## a-Al3O3N, reaction Al-O + HBr → Al-Br + H-O of one molecule with one Al-O bond, reacting bond 1.93 Å, picked for a low product, attacked Al CN(O) = 5, leaving O CN(Al) = 3, angles to the bond 113°/124°, in the product
r2SCAN+rVV10 results
remark: a learned potential made the glass; other bonds change too; the molecule falls apart with no barrier
q_Bader(attacked Al): 2.49 e
Bader charge of the leaving oxygen: -1.50 e
Bader charge on the Br atom of the molecule: -0.80 e
Bader charge q(H) of the transferred atom: 0.63 e

## amorphous LaAlO3, reaction Al-O + H2 → Al-H + H-O of one molecule with one Al-O bond, at one 1.76 Å bond picked as typical, with the attacked Al bonded to 4 O, and the leaving O to 2 Al and 1 La at angles of 113° and 125° to the bond, at the transition state
r2SCAN+rVV10 results
remark: a learned potential made the glass; other bonds change too; the attacked bond doesn't fully break
q_Bader(attacked Al): 2.46 e
Bader charge of the leaving oxygen: -1.50 e
partial charge (Bader) on the attacking H of the molecule: -0.56 e
Bader charge q(H) of the transferred atom: 0.48 e